{"compound": "monoclinic Au2 Sb2 Sr1", "space_group": "P21/m", "method": "r2SCAN+rVV10", "net spin moment [μB/atom]": 0.00}